DFT results

crystal  symmetry  case  theory  remark  result
Zr2Pd2AlSb  I-42d  -  PBEsol  -  compression modulus 131 GPa
LiPd2In  Fm-3m  -  HISS  without LO-TO splitting  highest phonon wavenumber at q = 0 (without LO–TO splitting) 349 cm^-1
B2AsSb  R3m  +2.4% biaxial strain in the (0001) plane, other dimensions held  PBEsol  -  calculated minimum direct band gap 1.012 eV
MgHgZnCdTe4  Cm  -3% biaxial strain in the (010) plane, other dimensions held  r2SCAN  without LO-TO splitting  highest phonon wavenumber at q = 0 (without LO–TO splitting) 276 cm^-1
K5AgO2Te  P4/mmm  -  PBEsol  -  elastic-constant Debye temperature TD 211.5 K
germanium carbide  Iba2  -  r²SCAN+rVV10+SOC  -  calculated minimum direct band gap 0.889 eV
CdZn2SSe2  Cm  -  Stillinger-Weber (force field)  -  minimum optical phonon frequency ω_min at the Γ point (imaginary modes negative) 93.34 cm^-1
Ti2SSeTe2  C2  on the lattice of Sn2SSeTe2  HSE06  -  calculated minimum direct band gap 0.744 eV
HfSn3S7Se  R3m  -  PET-OMat-S (machine-learned potential)  -  minimum optical phonon frequency ω_min at the Γ point (imaginary modes negative) 36.58 cm^-1; average κL at 300 K 2.701 W/m·K; 300 K lattice thermal conductivity (LTC) transverse to the c axis 2.320 W/m·K; c-axis lattice thermal conductivity at 300 K 3.465 W/m·K; average lattice thermal conductivity of the isotopically pure crystal at 300 K 2.722 W/m·K
AgAl3P2Se2  P-4m2  -  r2SCAN  without LO-TO splitting  highest phonon wavenumber at q = 0 (without LO–TO splitting) 455 cm^-1
AgCuHgSnS4  I-4  +0.5% biaxial strain in the (100) plane  PBEsol  without LO-TO splitting  highest phonon wavenumber at q = 0 (without LO–TO splitting) 328 cm^-1
cubic ruthenium diselenide  -  -  PET-OMAD-S (machine-learned potential)  -  compression modulus 144 GPa
In2ZrF6  C2/m  -2% uniaxial strain along [100]  HISS  -  calculated energy band gap 3.55 eV
BeCd2SeTe2  Imm2  -  r2SCAN  -  mean electronic dielectric constant ε∞ 7.100; zero-frequency electronic refractive index (directional average) 2.664
NaIn3P2S2  P-4m2  -  HSE06  -  formation energy from the elements -0.65 eV per atom
NaAg3HfSe4  P-43m  -  PBEsol  -  compression modulus 36 GPa
Pd3In  Pm-3m  +0.75% biaxial strain in the (111) plane  MACE-MPA-0 (machine-learned potential)  -  minimum optical phonon frequency ω_min at the Γ point (imaginary modes negative) 97.88 cm^-1
Au2ZnGeS4  I-42m  -  r²SCAN-L  doubtful: it includes the strain energy of another functional's geometry  formation energy from the elements -0.27 eV per atom
Mo2ZnC  P-6m2  -  r2SCAN  -  bulk resistivity × MFP, basal plane 15.54 10⁻¹⁶ Ω m²; ρ0 × λ (∥ c) 30.83 10⁻¹⁶ Ω m²
Li4Cl3Br  Pm-3m  -1.2% biaxial strain in the (001) plane  WC  -  minimum optical phonon frequency ω_min at the Γ point (imaginary modes negative) 90.50 cm^-1
cubic spinel Ge2SiN4  -  +3% biaxial strain in the (111) plane, other dimensions held  PBEsol  -  calculated energy band gap 1.27 eV
aluminum monoxide  Immm  -  PET-OMat-S+D3(BJ) (machine-learned potential)  -  volume per atom 12.6 Å^3/atom
MgSc2HfO6  R-3  -  MACE-MPA-0 (machine-learned potential)  -  compression modulus 111 GPa
InGa2P2As  I-4m2  at 6 GPa  LDA  -  calculated minimum direct band gap 1.056 eV
Lu4N2Te2Se  C2/m  -  PBEsol  doubtful  low-frequency dielectric constant 17.5
In2Al3AsSb4  R3m  -  HISS  -  calculated energy band gap 0.74 eV
Al3As2Sb  Pmn2_1  -  PBEsol  doubtful  low-frequency dielectric constant 12.4
Cu2ZnSnSe3Te  Cm  +2.4% biaxial strain in the (001) plane  HSEsol+SOC  doubtful  calculated energy band gap 0.23 eV
Hg2Mg4SeTe5  P3m1  -  r2SCAN  -  volume per atom 33.3 Å^3/atom
Ba2ZnNAs  P2_1/m  -  PET-OMat-S (machine-learned potential)  -  formation energy from the elements -0.75 eV per atom
BaPdGe3  I4mm  -  PBEsol  -  volume per atom 21.1 Å^3/atom
magnesium hexafluorostannate  R-3  -  QSGW  -  calculated minimum direct band gap 11.99 eV